## NiCo8 [I4/mmm, tetragonal]
r2SCAN results
calculated density: 9.04 g/cm³
energy relative to competing phases: 18 meV per atom
atomization energy per atom: 4.71 eV per atom
electronic density of states at the Fermi level N(EF): 0.75 per eV per atom

## spinel cadmium orthosilicate
r2SCAN results
calculated density: 6.41 g/cm³
energy relative to competing phases: 119 meV per atom
atomization energy per atom: 4.55 eV per atom

## Zn2Mn10C5 [C2/m, monoclinic]
r2SCAN results
calculated density: 6.59 g/cm³
energy relative to competing phases: 44 meV per atom
atomization energy per atom: 4.36 eV per atom
electronic density of states at the Fermi level N(EF): 0.44 per eV per atom

## Zn3AsTe2 [Cc, monoclinic]
r2SCAN results
calculated density: 5.58 g/cm³
energy relative to competing phases: 100 meV per atom
atomization energy per atom: 2.32 eV per atom
electronic density of states at the Fermi level N(EF): 0.41 per eV per atom

## Co3Re25B12 [Pm, monoclinic]
r2SCAN results
calculated density: 17.73 g/cm³
energy relative to competing phases: 8 meV per atom
atomization energy per atom: 7.17 eV per atom
electronic density of states at the Fermi level N(EF): 0.43 per eV per atom

## Ta17Sb3Se4 [Cmm2, orthorhombic]
r2SCAN results
calculated density: 13.42 g/cm³
energy relative to competing phases: 121 meV per atom
atomization energy per atom: 6.61 eV per atom
electronic density of states at the Fermi level N(EF): 0.42 per eV per atom

## Al2CaSr2N4 [C2/c, monoclinic]
r2SCAN results
calculated density: 4.15 g/cm³
energy relative to competing phases: 12 meV per atom
atomization energy per atom: 4.80 eV per atom

## NiMg2Li [Fm-3m, cubic]
r2SCAN results
calculated density: 3.02 g/cm³
energy relative to competing phases: 34 meV per atom
atomization energy per atom: 2.48 eV per atom
electronic density of states at the Fermi level N(EF): 0.47 per eV per atom

## BeCu2SiS4 [I-42m, tetragonal]
r2SCAN results
calculated density: 3.66 g/cm³
energy relative to competing phases: 35 meV per atom
atomization energy per atom: 4.21 eV per atom

## Ta6W5Sn2 [I4/mmm]
r2SCAN results
calculated density: 15.60 g/cm³
energy relative to competing phases: 104 meV per atom
atomization energy per atom: 7.23 eV per atom
electronic density of states at the Fermi level N(EF): 0.78 per eV per atom

## SmCeN2 [R-3m, rhombohedral]
r2SCAN results
calculated density: 8.17 g/cm³
energy relative to competing phases: -2 meV per atom
electronic density of states at the Fermi level N(EF): 0.52 per eV per atom

## ScSbS3 [R-3]
r²SCAN+rVV10 results
calculated density: 3.74 g/cm³
energy relative to competing phases: 94 meV per atom
atomization energy per atom: 4.40 eV per atom

## Zr2HfMgN4 [P42/mmc, tetragonal]
r2SCAN results
calculated density: 7.93 g/cm³
energy relative to competing phases: 1 meV per atom
atomization energy per atom: 6.64 eV per atom
electronic density of states at the Fermi level N(EF): 0.16 per eV per atom

## W5Sc2B7 [Cmcm, orthorhombic]
r2SCAN results
calculated density: 11.90 g/cm³
energy relative to competing phases: 17 meV per atom
electronic density of states at the Fermi level N(EF): 0.18 per eV per atom

## ReVSi4 [Cmmm, orthorhombic]
r2SCAN results
calculated density: 7.64 g/cm³
energy relative to competing phases: -11 meV per atom
atomization energy per atom: 5.58 eV per atom
electronic density of states at the Fermi level N(EF): 0.10 per eV per atom

## In8ZrRu(BO3)10 [P1]
r2SCAN results
calculated density: 5.42 g/cm³
energy relative to competing phases: 43 meV per atom
atomization energy per atom: 5.87 eV per atom

## Al2ZnPt2Si [P-4m2, tetragonal]
r2SCAN results
calculated density: 8.92 g/cm³
energy relative to competing phases: 58 meV per atom
atomization energy per atom: 4.85 eV per atom
electronic density of states at the Fermi level N(EF): 0.36 per eV per atom

## CrSi2-type Al2W
HSE06 results
calculated density: 8.67 g/cm³
energy relative to competing phases: 190 meV per atom

## Ni5Si4 [P21/m]
r2SCAN results
calculated density: 6.31 g/cm³
energy relative to competing phases: 75 meV per atom
atomization energy per atom: 5.08 eV per atom
electronic density of states at the Fermi level N(EF): 0.31 per eV per atom

## K8Sr8Sn8HCl38F [P1]
r²SCAN+rVV10 results
calculated density: 3.28 g/cm³
energy relative to competing phases: 30 meV per atom
atomization energy per atom: 3.75 eV per atom

## CaNd2Os3Si9 [Cmmm]
r2SCAN results
calculated density: 6.76 g/cm³
energy relative to competing phases: 150 meV per atom
electronic density of states at the Fermi level N(EF): 0.47 per eV per atom

## Zn3SiP2Br4 [P-4m2, tetragonal]
r²SCAN+rVV10 results
calculated density: 4.14 g/cm³
atomization energy per atom: 3.03 eV per atom

## Sc24GeTe11S24 [Pmmm, orthorhombic]
LAK results
calculated density: 3.55 g/cm³

## InSe [Pnnm]
r²SCAN+rVV10 results
calculated density: 6.12 g/cm³
energy relative to competing phases: 16 meV per atom
atomization energy per atom: 3.31 eV per atom
experiment: InSe (phase not stated): density = 5.55 g/cm³